Computed values

Compound	Symmetry	System	Method	Remark	Result	experiment
intermetallic MgLa₂Al	Fm-3m	(110) slab, 8.1 Å film	r2SCAN+SOC	doubtful	electronic DOS in a window of about ±0.2 eV centered on the Fermi energy 0.892 states/eV per atom	-
CdAl4SbP3Se	Pm	-	DD-r2SCANH	-	computed band gap 1.4 eV	-
Ba2PtSi	Amm2	-	PBEsol	-	computed band gap 0.0 eV	-
manganese aluminum silicide MnAl₆Si₂	P-62m	(10-10) slab, 5.9 Å film	LDA	-	magnetization M 0.1 μB/atom	-
ordered InAs₀.₄Sb₀.₆	Imm2	-	MACE-MPA-0 (machine-learned potential)	-	K0 43 GPa	-
ordered W₀.₃₇₅Mo₀.₆₂₅	Pmm2	-	PBEsol	-	K0 296 GPa	-
intermetallic CePd₂Al₈	C2/m	-	PET-OMat-S (machine-learned potential)	-	formation energy per atom -0.5 eV per atom	-
CdIn₄P₄Se	R3m	(11-20) slab, 4.2 Å film	PBEsol	-	conduction band minimum below the vacuum level 3.7 eV	-
Ru2IrCo4	R3m	(11-20) surface, 3.9 Å film	PBEsol	-	WF 4.6 eV	-
GaAlSe3	Cc	-	PBEsol	-	volume per atom 24 Å³/atom	-
magnesium zinc oxide Mg₅ZnO₆	P-3m1	neutral missing magnesium atom (site 2 of 3), 48-atom cell, from the pure elements	PBEsol	-	formation energy 8.5 eV	-
BaFeP	P4/nmm	(100) surface, 5.7 Å film	HSE06	doubtful	WF 2.5 eV	-
intermetallic BaMg₂AgIn	I4mm	-	r2SCAN+D3(BJ)	-	electronic DOS in a window of about ±0.4 eV centered on the Fermi energy 0.685 states/eV per atom	-
manganese vanadium sulfide Mn₂VS₄	C2/m	-	PBEsol	-	formation energy per atom -0.8 eV per atom	-
lithium mercury phosphide Li₄HgP₂	R-3m	-	r2SCAN	-	length of lattice vector a 4.352 angstrom; unit-cell edge length c 24.24 angstrom	-
intermetallic Hf₄Zr₂GaBi₂	Amm2	-	PET-OMAD-S (machine-learned potential)	-	formation energy per atom -0.4 eV per atom	-
nickel selenide Ni₂Se₃	R-3c	neutral missing nickel atom, 30-atom cell	r2SCAN	-	electronic DOS in a window of about ±0.4 eV centered on the Fermi energy 0.579 states/eV per atom	-
Ge₂IrPd₃Si₂	Pm	copper substituting for germanium (site 1 of 2), 1 in 8	r2SCAN	-	length of lattice vector a 5.614 angstrom; b-axis lattice constant 3.421 angstrom; unit-cell edge length c 6.311 angstrom; ⟨dNN⟩ (dopant site, 8-fold coordination) 2.590 angstrom; relative change in mean atomic volume -0.913 %	-
magnesium yttrium scandium oxide MgYSc₂O	P4/mmm	neutral missing oxygen atom, 30-atom cell, from the pure elements	PBEsol	-	formation energy 6.8 eV	-
strontium gold silicide SrAuSi	P-6m2	-	MS-B86bl	doubtful	electronic DOS in a window of about ±0.4 eV centered on the Fermi energy 0.489 states/eV per atom	-
CaCu₂GeS₄	I-42m	-	r2SCAN	-	formation energy per atom -0.9 eV per atom	-
orthorhombic-I hafnium dioxide	Pbca	(010) slab, 10.0 Å film	N12	-	computed band gap 3.9 eV	bulk HfO2 (amorphous): band gap = 5.7 eV (electron energy loss spectroscopy)
Al₂InPtSn₂Sr₃	Amm2	-	MACE-MPA-0 (machine-learned potential)	-	polycrystalline transverse sound velocity 2.035 km/s; ΘD (elastic) 226.1 K	-
zirconium cobalt boride Zr₂Co₆B	Fm-3m	copper substituting for cobalt, 1 in 24	r2SCAN+rVV10	-	electronic DOS in a window of about ±0.4 eV centered on the Fermi energy 0.413 states/eV per atom; spin polarization near the Fermi level -51.71 %; total spin magnetic moment of the cell 9.453 Bohr magnetons; highest spin magnetic moment among all atomic sites 0.917 Bohr magnetons	-